Calculated properties

We ran RPBE//PBE0-D3(BJ) on the gas-phase reaction Zn(C2H5)Cl → ZnHCl + C2H4 (remark: the same calculation in ωB97M-V missed its lab check on main-group barriers) and found that its activation enthalpy at 298 K (one step) is 213.7 kJ/mol.
When a C atom (in C4H10Al; bonded to 3 H and C; C-C 1.54 Å) of reacted AlEt3 (split into C4H10Al (on O) and C2H5 (on Ga)) on pristine surface of amorphous InGaZnO4 (coverage 0.86 × 10¹⁴ cm⁻²) is calculated with HSE06 ΔSCF on r2SCAN+rVV10 geometries (remark: not checked against measurements; one small patch, and a learned potential made the glass; other products may be lower), the ΔBE(C 1s) vs. C bonded to 3 H and C in AlEt3(g) is -0.03 eV.
We ran r²SCAN on La2MgCu2 [P4/mbm, tetragonal] (at the r2SCAN equilibrium geometry) and found that its specific Sharvin conductance, (001) plane is 0.468 ×10¹⁵ S/m², its specific Sharvin conductance, (100) plane is 0.460 ×10¹⁵ S/m², its specific Sharvin conductance, (110) plane is 0.446 ×10¹⁵ S/m², its specific Sharvin conductance, (101) plane is 0.476 ×10¹⁵ S/m² and its specific Sharvin conductance, (111) plane is 0.475 ×10¹⁵ S/m².
We ran PBEsol on the band of the torsion of OH bonded to Si (mixed with the bend of OH bonded to Hf; 2 modes per cell) at the reacting site after the step Hf-O-H* + SiCl4 → Hf-O-SiCl3* + HCl (earlier: HfCl4 binds at O-H and loses Cl as HCl, then H2O replaces the grafted group's Cl with OH, releasing HCl (three times)) on hydroxylated α-cristobalite SiO2(101) (single silanols, 4.9 OH/nm²) (slab model with a cell area of 1.6 nm²) (remark: not checked against measurements; a dipole slope is far from the other methods'; the product may have lower forms; rough, from few k-points) and found that its IR intensity per cell summed over both in-plane directions is 190 km/mol.